Compound	Theory	Remark	Energy of substitutional Sc above the most favourable Sc configuration there [eV]	Relative energy of the substitutional Sc–vacancy pair on Ru sites, referenced to the most stable Sc state there [eV]
Sc diffusion along the (10-11)[1-210] symmetric tilt grain boundary in hcp Ru	r2SCAN	this method missed its lab check	0.00	1.54